First-principles data

Compound & Symmetry & Theory & Result \\
\hline
Yb2RhRuO6 & C2/m & DFT (r2SCAN) & mean Bader charge (Yb) 2.00 e; mean Bader charge (Rh) 1.34 e; mean Bader charge (Ru) 1.71 e; mean Bader charge (O) -1.18 e \\
Fe2NiPt3 & Cmmm & DFT (r2SCAN) & mean Bader charge (Fe) 0.87 e; mean Bader charge (Ni) 0.29 e; mean Bader charge (Pt) -0.68 e \\
La2RhPd & P21/m & DFT (r2SCAN) & mean Bader charge (La) 1.34 e; mean Bader charge (Rh) -1.43 e; mean Bader charge (Pd) -1.25 e \\
Cm$_{2}$B$_{4}$O$_{9}$ & P$\bar{1}$ & DFT (r2SCAN) & mean Bader charge (Cm) 2.22 e; mean Bader charge (B) 2.43 e; mean Bader charge (O) -1.57 e \\
Ca$_{4}$AgGa & C2/c & DFT (r2SCAN) & mean Bader charge (Ca) 1.21 e; mean Bader charge (Ag) -2.02 e; mean Bader charge (Ga) -2.83 e \\
ordered Cd$_{0.2}$Zn$_{0.8}$Te & P3m1 & r²SCAN+rVV10 & mean Bader charge (Cd) 0.58 e; mean Bader charge (Zn) 0.61 e; mean Bader charge (Te) -0.60 e \\
LaCo$_{5}$Ga$_{7}$ & Imm2 & DFT (r2SCAN) & mean Bader charge (La) 1.39 e; mean Bader charge (Co) -0.19 e; mean Bader charge (Ga) -0.06 e \\
CuPuBr$_{5}$ & C2/c & r²SCAN+U+rVV10 & mean Bader charge (Cu) 0.60 e; mean Bader charge (Pu) 2.04 e; mean Bader charge (Br) -0.53 e \\